DFT results

ωB97M-V//r²SCAN+rVV10 predicts that the reaction O-Mn(C5H5)* + H2S → O-Mn(SH)* + CpH (co-reactant's ligand exchange; following O-H* + MnCp2 → O-Mn(C5H5)* + CpH; the grafted Mn is bonded to one O and one OH of the surface) on low-cristobalite SiO$_2$(101) with 4.9 single silanol groups per square nanometre (1.63 nm² cell) (remark: r2SCAN+rVV10 missed its lab check on barriers; the reference surface isn't in its lowest form; the reference surface relaxed to a lower form) has an activation energy from the adsorbed state of 0.68 eV, a transition state energy with respect to the isolated reactants of 0.15 eV, a reverse activation barrier measured from the adsorbed final state of 1.02 eV and an overall energy barrier including desorption (largest rise from any state to a later one) of 0.81 eV.